Calculated properties

[r²SCAN ΔSCF on r²SCAN+rVV10 geometries] hydroxylated (0001) surface of hexagonal La2O3 with 10.0 OH groups per nm², O atom (in C7H12NOZr; bonded to H and Zr; accepting 2 H bonds from O) of the adsorbed product of the step O-Zr(C5H5)(NMe2)2* + H2O → O-Zr(C5H5)(NMe2)(OH)* + HNMe2 (earlier: ZrCp(NMe2)3 binds at O-H and loses NMe2 as HNMe2), θ = 0.83 nm⁻² (remark: not checked against measurements; one of several forms of this termination; the surface is metastable, as it has a lower form; the product may have lower forms; a little less sure, as it converged slowly): O 1s chemical shift referenced to the oxygen atom bonded to 2 H in the free H2O molecule = -5.33 eV, final-state contribution to the O 1s core-level shift relative to O bonded to 2 H in gas-phase H2O = -3.33 eV
[r²SCAN on r²SCAN+rVV10 geometries] hydroxylated monoclinic HfO2(-111), with 2.3 terminal OH and 2.3 bridging OH per nm², C atom (bonded to H, O and 2 C; one of 4 alike) of intact adsorbed Hf(OiPr)4, coverage 0.57 per nm²: ground-state Bader charge of C = 0.59 e, Bader charge on core-ionised C, counting the hole's positive charge = -0.52 e, ΔN_Bader of the adsorbate (core-hole state minus ground state, overestimates charge transfer) = 0.13, difference between the highest and lowest initial-state C 1s shifts of like atoms = 0.32 eV
[r²SCAN+rVV10] non-crystalline SiO2 with 4.1 surface OH per nm², reaction O-H* + O-Cu(acac)* → (O)2Cu* + Hacac (later ligand exchange; following O-H* + Cu(acac)2 → O-Cu(acac)* + Hacac; the grafted Cu is bonded to one O and one OH of the surface), cell cross-section 1.45 nm² parallel to the surface (remark: one patch of a glass that a learned potential made): QTAIM (Bader) charge of the reacting H atom at the transition state = 0.65 e, QTAIM (Bader) charge of the reacting Cu atom at the transition state = 1.27 e
[r²SCAN+rVV10] GaN(0001) with 7.6 × 10¹⁴ HCl/cm² adsorbed on an initial termination of 75% Ga–NH2 and 25% Ga–NH3, simulation cell with a 1.05 nm² cross-section parallel to the surface (remark: a rebuilt layer, which a real surface needn't reach; from a provisional projection; the polar slab has an unscreened field): mean ICOHP of the intact N–Ga back bonds before modification, for surface N bonded to 1 H of the added atoms = -5.76 eV, back-bond strength as mean ICOHP after modification, intact N–Ga bonds of surface N bonded to 1 added H = -5.55 eV
[LAK on r²SCAN geometries] amorphous In-Ga-Zn-O (In:Ga:Zn = 3:1:1), O atom (bonded to 3 In and 1 Ga at 1.95 to 2.24 Å), undefected host, quenched structure no. 6 (remark: such values missed their lab check; a learned potential made the glass): C_Q(¹⁷O) = -1.70 MHz
[optB88-vdW//rev-vdW-DF2] MoCp(CO)2(NO) adsorbed on Mo(110) precovered with 4.6 NH per nm², 1.75 nm² of surface per periodic cell (remark: the same calculation in rev-vdW-DF2 missed its lab check on clean surfaces; an adsorbed state may be short-lived; it may split as it lands): E_ads − E_ads(clean surface), positive if weaker = 0.75 eV
[r²SCAN+rVV10 on rescaled rev-vdW-DF2 geometries] substitutional Ta impurity at a lattice site 0.3 Å beneath the (10-11) surface of Ru (remark: the same calculation in rev-vdW-DF2 missed its lab check on pure metals): ΔE_sub (Ta from Ta(s), Ru to Ru(s)) = -0.83 eV, segregation energy relative to the equivalent site 4.4 Å below the surface (negative if this site is favored) = -0.04 eV
[optB86b-vdW] bilayer of GaSe-type GaInS2 (S-Ga-In-S from the bottom) on HfSe2 in AbC CaaC stacking, site letters run upward, cations lowercase and anions uppercase, layers constrained to equal in-plane lattice constants (remark: not checked against measurements; sensitive to the choice of valence shells): energy relative to AbC AbbA stacking = 83.22 meV per unit cell, interlayer distance between facing atomic planes = 3.673 Å
[r²SCAN+rVV10//rev-vdW-DF2] CH3CH* dissociation into CH3* and CH* on Rh(100) (remark: the same calculation in rev-vdW-DF2 missed its lab check): forward barrier E_a,fwd, referenced to the adsorbed reactant = 0.98 eV
[r²SCAN molecular dynamics] rearranged NH2/NH-functionalized a-Si3N4 surface, one impact of a neutral 5 eV H atom, normally incident, aim offset 0.1 Å from the highest Si atom, line passing H (0.7 Å above the top) at 0.60 Å and N (at the top) at 0.66 Å, slab 0 K, depth origin at the host's highest atom, increasing downward, negative above (remark: one trajectory, not a mean; a learned potential made the glass): instantaneous slab kinetic energy (t = 0.3 fs) = 0.00 eV, instantaneous slab kinetic energy (t = 2.3 fs) = 0.00 eV, instantaneous slab kinetic energy (t = 4.4 fs) = 0.00 eV, instantaneous slab kinetic energy (t = 6.4 fs) = 0.01 eV, instantaneous slab kinetic energy (t = 8.5 fs) = 0.28 eV, instantaneous slab kinetic energy (t = 8.9 fs) = 0.43 eV
[HSE06] an N dangling bond (backed by two Si) with added H near the interface of Si3N4 on the polar faces of Al0.25Ga0.75N, 3.3 Å into the amorphous Si3N4 from interface 1, the metal face, (0001), of Al0.25Ga0.75N against Si3N4 (remark: one site in one model; shallow levels aren't counted; a lower structure may be missing): defect charge q stable over the whole Al0.25Ga0.75N bandgap = 0.00 e
[r2SCAN] Co diffusion along the Σ5 (210)[001] symmetric tilt grain boundary in fcc Ir (remark: this method missed its lab check): segregation energy relative to the most stable site in bulk Ir (negative = favourable) = -0.21 eV
[r²SCAN+rVV10 on r²SCAN geometries] AlN(0001) at an F coverage of 3/4 relative to the outermost Al atoms, recoil ejection of F from the surface, F bonded to 2 Al atoms of the slab and 0.49 Å lower than the highest atom, initial velocity along the outward normal, 1.00 nm² supercell, T = 0 K (remark: not checked against measurements): rigid dissociation energy for loss of neutral F (no atoms relaxed) = 7.20 eV
[PBEsol] copper in Fm-3m, random substitution of copper by hafnium, 12.0 defects per 100 lattice sites: theoretical density = 10.2 g/cm^3, ΔV/V_0 vs. the defect-free crystal with equal site count (uncertainty ≥ 0.5 percentage points) = 11.3 %
[DD-r²SCAN] β-gallia, P-for-O substitution, 3-fold Ga-coordinated O site, mean distance 1.91 Å, total magnetic moment 0 μB for q = +3 and 1 μB for q = +2, metastable configuration for q = +3 (remark: it has rearranged away from the named sites; a lower electronic state was found; one charge is never the lowest (negative U); one vibration describes it poorly; from an extrapolated curve; such barriers missed their lab check, and real ones can be far lower): E_b,n (classical, CC diagram, q = +3 before capture) = 0.01 eV, Marcus barrier height for electron trapping at the defect with charge +3 = 0.01 eV
[rev-vdW-DF2//r²SCAN+rVV10] MgO (bulk) in Fm-3m, etch reaction MgO(s) + 2 HCl(g) + 2 THF(g) → MgCl2(THF)2(g) + H2O(g) (remark: only r2SCAN+rVV10 has a lab check's verdict): overall energy of reaction per atom etched = -0.95 eV
[r2SCAN] rutile TiO2 in P42/mnm, Re on Ti's site, net spin 1 μB at charge +2 and 2 μB at charge +1, in a metastable form at charge +1 (remark: depends on the cell's size; the host also self-traps holes; from an extrapolated curve; such barriers missed their lab check, and real ones can be far lower): classical hole trapping barrier from configuration-coordinate potential energy curves, defect charge +1 before capture = 0.31 eV, Marcus-theory energy barrier to hole capture, initial charge +1 = 0.36 eV
[rev-vdW-DF2] amorphous InGaZnO4 surface carrying 6.9 × 10¹⁴ OH/cm², band of the rock of CH3 bonded to C (the highest in wavenumber of 4 such; one mode per cell) at the reacting site before the step O-AlMe(OiPr)* + H2O → O-Al(OH)(OiPr)* + CH4 (earlier: AlMe2(OiPr) monomer binds at O-H and loses Me as CH4), cell covering 1.2 square nanometres (remark: not checked against measurements; one small patch, and a learned potential made the glass): infrared intensity per cell for polarization perpendicular to the surface = 0.0 km/mol
[r²SCAN ΔSCF on r²SCAN+rVV10 geometries] F-terminated Si(100)-(2×1) (one F per dimer atom), C atom (in C4F5; bonded to 2 F and C; C-F 1.30 to 1.31 Å, C-C 1.34 Å) of reacted hexafluorobutadiene (split into C4F5 (on Si) and F (on Si)), θ = 0.85 nm⁻² (remark: its lab check passed, but had no case like this; other products may be lower; less sure, as electrons probably drifted into a level that the hole pulls down): C 1s core ionization energy (relative to the vacuum level of the surface with no adsorbate, calibrated using one experimental peak) = 295.22 eV
[r2SCAN] amorphous ternary oxide containing indium and gallium in a mole ratio of 1 to 5, O atom (bonded to 3 Ga; 3.68 Å from the defect) at an O vacancy holding one H (charge +1; as H on metal; the missing O was bonded to 3 Ga; nearest metals Ga at 1.7 Å, Ga at 2.1 Å, Ga at 2.2 Å, Ga at 3.4 Å and Ga at 3.6 Å) (remark: not checked against measurements; a learned potential made the glass; the structure isn't a minimum in HSE06; without the cell's charged background, about 0.2 eV higher per unit of positive charge; with the core hole its sign may differ): O 1s binding energy shift without final-state effects, relative to the O average in the defect-free film = -0.50 eV, O 1s binding energy shift in the initial-state approximation, relative to the same atom without the defect = -0.01 eV
[LDA] tetragonal P42/nmc ZrO2 co-doped with Sc on 6.25% of cation sites and H on 3.12% of anion sites, zero pressure, one Zr30Sc2O62H2 SQS (remark: the same calculation in r2SCAN+rVV10 missed its lab check): mean static dielectric constant at fixed strain = 38.4, lowest principal static κ at fixed strain = 20.9, intermediate principal component of the static permittivity tensor (clamped) = 46.0, highest principal static relative permittivity at constant strain = 48.2
[HSE06] nitrided SiO2 film on the polar 4H-SiC surfaces, C atom (bonded to 1 H at 1.11 Å and 3 Si at 1.86 to 1.90 Å; bonded to the added H; 1.1 Å into the 4H-SiC from the interface at the C face (000-1) of 4H-SiC) at interstitial H (charge 0; spin moment 1 μB; 2.1 Å into the 4H-SiC from the interface at the C face (000-1) of 4H-SiC) in a stack (remark: one small model of the interface): ground-state intrinsic atomic orbital (IAO) charge on the carbon atom = -1.02 e
[PBEsol] tetragonal (P42/nmc) Hf0.5Zr0.5O2 with Al on 6.25% of the cation sites and Cl on 3.12% of the anion sites, stress-free, one quasi-random Hf15Zr15Al2O62Cl2 cell (remark: not checked against measurements; the tetragonal cell is distorted, and is tetragonal only on average; the cell is held, and may deform if free): direction-averaged optical permittivity = 5.25
[rev-vdW-DF2 on r²SCAN+rVV10 geometries] amorphous LaAlO3 network, reaction Al-O + CH3OH → Al-OCH3 + H-O of one molecule with one Al-O bond, mean of representative bonds, n = 3 (remark: the same calculation in r2SCAN+rVV10 missed its lab check on reaction energies; a learned potential made the glass; the search is unsure in glasses with a metal; many such bonds gave no path; at some sites the attacked bond doesn't fully break): energy of reaction from the separated gas molecule and glass, negative when energetically favored = 2.18 eV
[ωB97M-V//ωB97X-D3(BJ)] ligand redistribution SiH2I2(g) + TiCl4(g) → SiHClI2(g) + TiHCl3(g) (remark: not checked against measurements; part of the path wasn't followed, so the barrier may be higher): enthalpy of the singlet transition state relative to the separated reactants at 298 K = 110.6 kJ/mol
[r²SCAN on HSE06 geometries] monoclinic zirconium oxide, complex formed by a Ta-for-Zr substitution and an Y-for-Zr substitution, charge -1, spin 1/2, about C1 symmetry, nucleus: Zr with 7 O at 2.07 to 2.26 Å, 3.46 Å from the atom with the most spin: Voronoi spin population of the atom = 0.021 electrons
[PBEsol ΔSCF on r²SCAN+rVV10 geometries] hydroxylated rutile SnO2(110) with surface densities of 4.7 terminal and 4.7 bridging OH per nm², surface O atom (bonded to Sn, and to Si of the adsorbate; accepting an H bond from O; level with the adsorbate-free surface's top heavy atom) beside the adsorbed product of the step O-H* + Si2Cl6 → O-Si(SiCl3)Cl2* + HCl (SiCl3 = trichlorosilyl), θ = 0.78 nm⁻² (remark: its lab check passed, but had no case like this; the product may have lower forms): O 1s core ionization energy (relative to the vacuum level of the surface with no adsorbate, calibrated using one experimental peak) = 536.24 eV, O 1s BE shift from the substrate signal = 0.30 eV
[HSE06 ΔSCF] (001)Si/SiO2 structure (model no. 3), Si atom (bonded to 1 N at 1.71 Å and 3 Si at 2.30 to 2.39 Å; bonded to the added N; 0.8 Å into the Si from the interface) at a Si dangling bond (backed by three Si, a centre of the Pb family) with added NH2 (charge 0; 0.1 Å into the amorphous SiO2 from the interface) in a stack (remark: atoms' shifts narrowly missed their lab check; one small model of the interface; the frozen core made Si's shifts 12% too large in test molecules): Si 2p core-level shift relative to the same atom in the defect-free structure = 0.26 eV
[r²SCAN on HSE06 geometries] ordered Hf0.5Zr0.5O2 in Pc, complex formed by a W-for-Hf substitution and an O monovacancy, polar orthorhombic phase, Hf and Zr in alternate (001) planes, charge -1, spin 1/2, on the O site with 1 Hf and 2 Zr at a mean 2.11 Å, about C1 symmetry, nucleus: Zr with 6 O at 2.02 to 2.27 Å, 3.1 Å from the atom with the most spin (remark: hardly checked against measurements for such a metal; this charge is never the stable one; the ground state is unsure; the isotropic part is numerically unsure by about 3 MHz; the isotropic part lacks core polarization; in a test radical the isotropic part was over 25% off the all-electron value): ⁹¹Zr Fermi contact term A_iso = 3.06 MHz
[r²SCAN ΔSCF on HSE06+D3(BJ) geometries] a-HfO2/ML-WS2, Hf atom (bonded to 6 O at 1.95 to 2.68 Å; 2.5 Å from the defect's centre; 2.5 Å into the amorphous HfO2 from the interface) at an O vacancy (charge +2; 1.1 Å into the amorphous HfO2 from the interface) in a stack (remark: atoms' shifts narrowly missed their lab check; one small model of the interface; atoms move off their sites; the defect has rebonded away from its first site; the frozen core made Hf's shifts 21% too large in test molecules): E_B − ⟨E_B⟩ for Hf 4f (average taken inside the amorphous HfO2 without the defect) = 0.04 eV
[r²SCAN+rVV10] amorphous TiSi2O6 network, one Ar atom, lowest-energy interstitial site of one cell, centre 3.23 Å from the nearest pristine host atom, shortest contact with the host Ar···O 3.25 Å (remark: not checked against measurements; a learned potential made the glass): binding energy of the dissolved species in the host (free gas as zero, negative if bound) = -0.28 eV, zero-point energy (ZPE) contribution to the energy of solution = 0.01 eV
[r²SCAN+rVV10] SnS2 in P-3m1, 1T polytype, in tension along [2-1-10], other stresses relaxed (remark: past the first instability in r2SCAN+rVV10): σ_true at 32.5% tensile strain = 12.2 GPa, σ_true at 35% tensile strain = 12.0 GPa